DFT results

compound	case	method	remark	segregation energy at the most favourable site relative to the corresponding bulk CoSi2 site, negative if bound [eV]
Cl substituting for Co at the Σ9 (221)[1-10] symmetric tilt grain boundary in fluorite CoSi2	0.79 solute atoms per nm²	r2SCAN meta-GGA	not checked against measurements	-0.13